Simulation summary

Task: estimate the transition-state theory on optB88-vdW//r2SCAN+rVV10 result for the reaction O-H* + Ru(tmm)(CO)3 → O-Ru(CO)3(tmm·H)* (Ru(tmm)(CO)3 = tricarbonyl(trimethylenemethane)ruthenium) at a full inhibitor layer of CF3COOH (bound by CF3COOH + OH* → C2O2F3* + H2O; 3.4 per nm²) on amorphous SiO2 with 4.1 OH per nm² (1.45 nm² cell, gas at 10 Pa) (remark: not checked against measurements; a higher saddle may lie on the way; from a constrained structure, not a true saddle; one patch of a glass that a learned potential made; the slab has a lower form; with estimated vibrations).
Answer: log10 of the surface reaction rate constant relative to the adsorbed state, k in s⁻¹, T = 250 °C -4.5